Task: estimate the r2SCAN+rVV10 result for the (3 3 1) cubic BaSrAuAs surface in F-43m (outermost layer a half-occupied layer of Au, subsurface Sr, from the bulk band edges).
Answer: electron affinity 2.6 eV

Q: What does DFT-HSE06 give for the (1 1 1) cubic LaNiBi surface in F-43m (outermost layer La, subsurface Ni, from the bulk band edges)?
A: The electron affinity is 2.2 eV.

Task: estimate the r2SCAN+U result for the (01-12) rhombohedral CoRuF6 surface in R-3 (outermost layer a half-occupied layer of F, subsurface 2 F, CoRu, 2 F, 2 F and 2 F, from the bulk band edges).
Answer: electron affinity 6.6 eV

Task: estimate the DFT-HSE06 result for the (1 1 -1) monoclinic ordered Mg0.25Zn0.75O surface in Cm (outermost layer MgZnO2, subsurface Zn2O2, from the bulk band edges).
Answer: electron affinity 3.4 eV